| formula | symmetry | system | theory | remark | result |
|---|---|---|---|---|---|
| wurtzite GaN | P63mc | Fe on Ga's site next to Ge on Ga's site, charge +1, spin 5/2, about Cs symmetry, nucleus: N with 1 Ge at 1.88 Å, 2 Ga at 1.98 Å and 1 Fe at 2.01 Å, 2.01 Å from the atom with the most spin | HSE06 | - | principal ¹⁴N hyperfine value (smallest in size) 3.53 MHz; principal ¹⁴N hyperfine value (middle in size) 4.04 MHz; principal ¹⁴N hyperfine value (largest in size) 6.77 MHz; core-polarization part of the isotropic ¹⁴N hyperfine coupling -1.20 MHz |
| antiparallel (AP) GaSe-type AlS bilayer, stacked AbbA BaaB from bottom to top | - | stacking written from the bottom layer up, anion sites capitalized | LDA | not checked against measurements | valence band maximum relative to the vacuum above -6.194 eV; conduction band minimum relative to the vacuum above -4.521 eV |
| acetylacetone (enol) adsorbed on fluorinated rutile GeO2(110), with 5.6 terminal F and 5.6 bridging F per nm² | - | adsorbed as the whole molecule, 0.93 per square nanometre | r²SCAN+rVV10 | the gap nearly closes, so it's sensitive to the cell and method | shortest nonbonded distance from adsorbate H to surface F 2.36 Å |
| bare Al(111) | - | ordered monolayer of the phosphonic acid C11H26NO3P (R-PO(OH)2 → RPO3H* + ½ H2, R = 11-aminoundecyl) | r²SCAN+rVV10 on rev-vdW-DF2 geometries | this kind of calculation missed its lab check | packing density with the lowest energy per molecule (out of 3.63, 4.15 and 4.84) 4.84 molecules/nm² |
| non-crystalline In-Ga oxide of metal composition In:Ga = 1:1 | - | In atom (bonded to 6 O; to 5 O without the defect; 2.67 Å from the defect) at an O vacancy holding two H (charge +2; as one H on metal and a hydroxyl; the missing O was bonded to 2 In and 2 Ga; nearest metals Ga at 2.0 Å, In at 2.3 Å, Ga at 2.3 Å, In at 3.0 Å and In at 3.3 Å) | LAK on r²SCAN geometries | such values missed their lab check, which had only other elements; a learned potential made the glass | quadrupole coupling C_Q of ¹¹⁵In -345 MHz |
| monoclinic zirconia | No. 14 | Ga substitutional on Zr, charge +2, spin 3/2, about C1 symmetry, nucleus: O with 3 Zr at 2.09 to 2.17 Å and 1 O at 2.30 Å, 5.15 Å from the atom with the most spin | PBEsol on HSE06 geometries | a lower, rearranged state exists | isotropic ¹⁷O hyperfine coupling a -10.6 MHz; axial ¹⁷O hyperfine coupling b (A∥ = a + 2b) -16.0 MHz; quadrupole coupling eQVzz/h of ¹⁷O -4.59 MHz; net spin on the atom (in its Voronoi cell) 0.314 electrons |
| bare amorphous HfO2 | - | recoil ejection of Hf from the surface, Hf bonded to 5 O atoms of the slab and 1.85 Å lower than the highest atom, initial velocity along the outward normal, 1.19 nm² supercell, T = 0 K | r²SCAN molecular dynamics | not checked against measurements; may be off, as the trajectory didn't conserve energy well; a weaker kick sends it skimming sideways, and might free it in the end; a learned potential made the glass; from the kinematics of one elastic head-on hit from behind, so not a sputtering threshold | minimum He ion energy to give the threshold recoil 222 eV; minimum Ne ion energy to give the threshold recoil 52.1 eV; minimum Ar ion energy to give the threshold recoil 31.8 eV; minimum Kr ion energy to give the threshold recoil 21.9 eV; minimum Xe ion energy to give the threshold recoil 19.5 eV; minimum electron energy to give the threshold recoil 846 keV |
| Ir(C2H4)2Cp adsorbed on Si-terminated IrSi(011) (axes b < a < c) | - | - | rev-vdW-DF2 | this method missed its lab check on binding energies | harmonic free energy of adsorption at 10 Pa (200 °C) -0.23 eV; harmonic free energy of adsorption at 10 Pa (300 °C) 0.10 eV; harmonic free energy of adsorption at 10 Pa (400 °C) 0.42 eV |
| α-AlF3(11-20) | - | reaction Al* + 3 F* + 2 Ga(NMe2)3(g) → Al vacancy + AlF(NMe2)2(g) + 2 GaF(NMe2)2(g) at a top Al atom (originally bonded to 5 F), A = 1.39 nm² per surface cell | rev-vdW-DF2//r²SCAN+rVV10 | r2SCAN+rVV10 missed its lab check on which materials etch | overall reaction energy per atom removed 4.05 eV |
| the reaction CH3CH2I* → CH3CHI* + H* on Ir(111) precovered with 7.8 CO per nm² | - | 1.03 nm² cell | harmonic transition-state theory on rev-vdW-DF2 | this method missed its lab check on clean surfaces' barriers; the layer rearranges into a higher form than its reference, and a lower one may exist; an adsorbed state may be short-lived; the barrier may be too high, as the path starts above the reactants' lowest state | log10 of the backward rate constant in s⁻¹ (300 °C, per site at unit coverages) 3.6 |
| α-alumina | - | vanadium substitutional on Al, charge 0, spin 1, about C3 symmetry, nucleus: O with 3 Al at 1.85 to 1.99 Å and 1 V at 2.03 Å, 2.03 Å from the atom with the most spin, mean of 3 alike | DD-PBE0 on HSE06 geometries | - | isotropic ¹⁷O hyperfine coupling a 0.34 MHz; axial ¹⁷O hyperfine coupling b (A∥ = a + 2b) 0.81 MHz; quadrupole coupling eQVzz/h of ¹⁷O 2.49 MHz; net spin on the atom (in its Voronoi cell) 0.014 electrons |
| silicon carbide (SiC) | No. 186 | vanadium on the silicon sublattice at the Si core of a vacancy-type Frank partial, 4H, 1/4[0001] Burgers vector, ⟨11-20⟩ line, (0001) fault, lowest core configuration found, one defect per 12.3 Å of dislocation line | r2SCAN | - | distance from V to its nearest atom (in the bulk, charge 0) 1.96 Å; Löwdin charge of V (in the bulk, charge 0) 1.13 e; Hirshfeld moment of V (in the bulk, charge 0) 0.92 μB; relaxation volume (in the bulk, charge 0) 3.9 Å³ |
| β-Ga2O3 | C2/m | Sb on Ga's site, on the Ga site with 6 O neighbours at a mean 2.00 Å, net spin 0 μB at charge +2 and 1 μB at charge +1 | HSE06 | one charge is never the lowest (negative U); from an extrapolated curve; such barriers missed their lab check, and real ones can be far lower | classical capture barrier from the configuration-coordinate curves (electron capture at charge +2) 0.08 eV; Marcus capture barrier (electron capture at charge +2) 0.11 eV |
| hydrogenated amorphous silicon carbonitride (SiCN:H) with 21% H (modelled as Si46N32C26H28) | - | reaction Si-H + HBr → Si-Br + H2 of one molecule with one Si-H bond, at one 1.5 Å bond picked as typical, with the attacked Si bonded to H at 1.50, C at 1.78, C at 1.82 and C at 1.97 Å, and the leaving H to 1 Si | r²SCAN+rVV10 | this method missed its lab check on reaction energies; the glass is a bond-switching model; this glass's gap and easiest reactions may be those of defects | free energy of reaction (each gas at 1 bar, with the by-product removed to the gas, 25 °C) -0.85 eV; free energy of reaction (each gas at 1 bar, with the by-product removed to the gas, 400 °C) -0.74 eV; free energy of reaction (each gas at 1 bar, with the by-product removed to the gas, 900 °C) -0.64 eV |
| hexagonal lanthanum oxide | No. 164 | pair made of interstitial O and a Hf substitutional on La, charge +1, at a 6-fold site of O, C1 symmetry, local vibrational mode: the only one found about its light atoms, mainly a stretch of O-O | r2SCAN | its lab check passed, but had no case like this | isotope shift of the harmonic wavenumber (¹⁸O in place of ¹⁶O at the defect's O) -26.6 cm-1; isotope shift of the harmonic wavenumber (¹⁸O in place of ¹⁶O at an O 1.46 Å from the defect's O) -24.5 cm-1 |
| amorphous Ga-Zn oxide (Ga:Zn = 5:1) | - | Ga atom (bonded to 5 O; 2.84 Å from the defect) at interstitial H (charge +1; as a hydroxyl; nearest metals Ga at 2.4 Å, Ga at 2.4 Å, Ga at 2.8 Å, Ga at 3.0 Å and Ga at 3.1 Å) | r2SCAN | not checked against measurements; a learned potential made the glass; without the cell's charged background, about 0.2 eV higher per unit of positive charge; with the core hole its sign may differ | initial-state Ga 1s binding-energy shift (relative to its element's mean in the defect-free film) -0.03 eV; initial-state Ga 1s binding-energy shift (relative to the same atom without the defect) 0.11 eV |